Calculated properties

1. reaction cyclo[CCCHCHCH]* → CCHCHCHC* on Mo(110) precovered with 10.7 O per nm², supercell area of 1.12 nm²: r2SCAN+rVV10//rev-vdW-DF2 (remark: the same calculation in rev-vdW-DF2 missed its lab check on clean surfaces' barriers; the layer rearranges into a higher form than its reference, and a lower one may exist; the layer has a lower arrangement that the search missed) reverse activation barrier from the adsorbed product 1.26 eV